the conversion of molecularly adsorbed O<sub>2</sub> to 2 surface-bound O atoms on Si-terminated WSi<sub>2</sub>(112) (tetragonal phase, preadsorbed O areal density 12.9 nm⁻²) (periodic surface cell of 1.24 square nanometres) was studied in harmonic transition-state theory on RPBE//rev-vdW-DF2 (remark: the surface itself rearranges; the layer rearranges into a higher form than its reference, and a lower one may exist; may include a further rebuilding of the surface), where its log10 k<sub>b</sub> (s⁻¹ per site, unit coverages) at 300 °C equals -26.5.
The Cr<sub>Ge</sub> defect in argutite (germanium(IV) oxide) (charge +1, spin 1/2, about D2h symmetry, nucleus: Cr with 6 O at 1.84 to 1.88 Å, part of the defect and with the most spin) was studied in DD-PBE0 on HSE06 geometries (remark: transition-metal guests' couplings missed their lab check; the orbital term is left out, and may be large), where its Fermi contact hyperfine coupling of ⁵³Cr equals 30.1 MHz and its anisotropic hyperfine constant b of ⁵³Cr (A∥ = a + 2b) equals 24.9 MHz.
Within r2SCAN+rVV10, fluorinated m-ZrO<sub>2</sub>(001) (7.5 bridging F nm⁻²) after exchange of 3.7 O nm⁻² for 2 F apiece (in-plane supercell area: 1.07 nm2) (remark: from a provisional projection) is found to have a F-Zr ICOHP (avg.), added F attached to 1 Zr of -7.06 eV and an ICOBI_avg (F–Zr) for added F with 1 F–Zr bonds of 0.92.
Within r2SCAN ΔSCF on r2SCAN+rVV10 geometries, a Cl atom (in Cl5H5HfN3Si2; bonded to Si; Cl-Si 2.35 Å) of the adsorbed product of the step Hf-N-H* + Si2Cl6 → Hf-N-Si(SiCl3)Cl2* + HCl (earlier: HfCl4 binds at N-H and loses Cl as HCl, then NH3 replaces the grafted group's Cl with NH2, releasing HCl (three times); SiCl3 = trichlorosilyl) on (0001) face of beta-Si<sub>3</sub>N<sub>4</sub> bearing 6.0 NH<sub>2</sub> and 6.0 NH species per square nanometre (adsorbed at an areal density of 0.67/nm²) (remark: not checked against measurements; the product may have lower forms) is found to have a chemical shift ΔE<sub>b</sub> of the chlorine 2p3/2 binding energy relative to chlorine bonded to silicon in Si<sub>2</sub>Cl<sub>6</sub> vapour of -5.21 eV, an initial-state contribution to the chlorine 2p3/2 chemical shift from chlorine bonded to silicon in Si<sub>2</sub>Cl<sub>6</sub> vapour of -3.96 eV and a screening contribution to the Cl 2p3/2 binding energy shift with respect to Cl bound to Si in gaseous Si<sub>2</sub>Cl<sub>6</sub> of -1.25 eV.